Calculated properties

compound	symmetry	system	method	remark	principal ¹⁷⁵Lu hyperfine value (smallest in size) [MHz]	principal ¹⁷⁵Lu hyperfine value (middle in size) [MHz]	principal ¹⁷⁵Lu hyperfine value (largest in size) [MHz]
monoclinic hafnium oxide	P21/c, No. 14	Lu_Hf-Ti_Hf associate, charge +2, spin 3/2, about C1 symmetry, nucleus: Lu with 7 O at 2.14 to 2.29 Å, part of the defect, 3.89 Å from the atom with the most spin	HSE06	the isotropic part lacks core polarization	-12.6	-12.9	-13.9